DFT results

At the r2SCAN molecular dynamics level, the recoil ejection of Cl from the surface of (111)-oriented Si slab with one Si-H bond per top atom, to which 2.6 HCl per nm² is then added (outermost Cl atom with 1 Cl-Si bond to the surface, 3.997 eV recoil along the outward surface normal, 1.15 nm² cell, 0 K, single trajectory) shows a potential energy change at 281.07 fs of 3.30 eV.